Calculated properties

With r²SCAN+rVV10, we obtain for Cl₄SW [I4/m, #87] an enthalpy of formation of -0.85 eV/atom.
Calculations on BiLiMn [P4/nmm, #129] with r²SCAN+rVV10 yield an enthalpy of formation of -0.29 eV/atom.